First-principles data

The (1 0 0) facet of monoclinic Au8Al [C2/m] (slab thickness = 4.4 Å) was studied in r2SCAN, where its workfunction equals 4.88 eV. Within r2SCAN, the (11-20) surface of Ti4Ru [R-3m] (6.6 Å film) is found to have a workfunction of 4.34 eV. The (10-10) facet of hexagonal CaZnIn [P-62m] (slab thickness = 18.8 Å) was studied in vdW-DF2, where its workfunction equals 3.41 eV. The (1 0 0) facet of tetragonal ScHfCu [P4/nmm] (slab thickness = 4.7 Å) was studied in WC, where its workfunction equals 3.05 eV. The (100) surface of ZrNiSi [I4/mmm] (11.1 Å film) was studied in BEEF-vdW, where its workfunction equals 4.15 eV. Within r²SCAN+D3(BJ), the (10-10) facet of trigonal Y3Sb2S [P-3m1] (slab thickness = 14.4 Å) is found to have a workfunction of 3.36 eV. The (11-20) facet of hexagonal Hf4GePN2 [P-6m2] (slab thickness = 8.2 Å) was studied in LDA, where its workfunction equals 3.82 eV. The (11-20) facet of rhombohedral Co3NiCu3 [R3m] (slab thickness = 4.9 Å) was studied in PBEsol, where its workfunction equals 4.54 eV. The (1 1 1) facet of cubic Ti6Ga2O [Fm-3m] (slab thickness = 9.3 Å) was studied in r2SCAN, where its workfunction equals 4.36 eV. Within r2SCAN, the (110) surface of Ag2In3Bi [Fmm2] (4.9 Å film) (remark: doubtful) is found to have a workfunction of 4.35 eV. Within optPBE-vdW, the (1 1 0) facet of orthorhombic AgCu3 [Imma] (slab thickness = 7.9 Å) is found to have a workfunction of 4.58 eV. Within HSE06, the (0001) surface of Y2Pd6B [R-3m] (9.3 Å film) is found to have a workfunction of 4.36 eV. The (1 1 0) facet of tetragonal Ru4GeSi3 [P4/mmm] (slab thickness = 4.1 Å) was studied in PBEsol, where its workfunction equals 4.89 eV. The (1 0 0) facet of tetragonal TiMo2Al2 [P4/mbm] (slab thickness = 10.1 Å) was studied in r²SCAN+SOC, where its workfunction equals 4.22 eV. Neutral Se on the In site in a sheet of InSb2Se (36-atom supercell) was studied in PBEsol (remark: doubtful), where its workfunction equals 5.35 eV. A (001) film of Sc2GaSn3 (about 8 Å thick (on the ordered crystal's own axes)) was studied in r2SCAN, where its workfunction equals 4.36 eV.